Simulation summary

WRu2Ag (space group No. 63) by r²SCAN+SOC => D(E) averaged from about 0.2 eV below to about 0.2 eV above E_F 0.958 states/eV per atom